Computed values

Within r²SCAN+D4, IO2Ta (Cmcm, No. 63) is found to have a magnetic moment of 0.0 μB per atom.

GaLiPt2 (I4/mmm, No. 139) was studied in DFT-r2SCAN, where its magnetic moment equals 0.0 μB per atom.